Calculated properties

Sc on Hf's site next to Y on Hf's site in monoclinic HfO2 in P21/c (charge -1, spin 1/2, about C1 symmetry, nucleus: Sc with 7 O at 2.06 to 2.26 Å, part of the defect, 2.15 Å from the atom with the most spin) was studied in DD-PBE0 on HSE06 geometries (remark: transition-metal guests' couplings missed their lab check; this charge is never the stable one), where its isotropic ⁴⁵Sc hyperfine coupling a equals -12.5 MHz and its axial ⁴⁵Sc hyperfine coupling b (A∥ = a + 2b) equals 0.42 MHz.
The band of the O-H stretch of OH bonded to Si (2 modes per cell) at the reacting site before the step O-SiMe3* + [AlMe2(OiPr)]2 → O-Al2Me3(OiPr)2* + SiMe4 (earlier: SiMe3(NMe2) binds at O-H and loses NMe2 as HNMe2) on hydroxylated (101) face of α-cristobalite SiO2 with 4.9 OH nm⁻² present as single silanols (simulation cell of 1.6 nm²) was studied in r²SCAN+rVV10, where its mean length of the stretching bonds equals 0.963 Å and its Cartesian force constant between the bond's two atoms (along the bond) equals 49.0 eV/Å².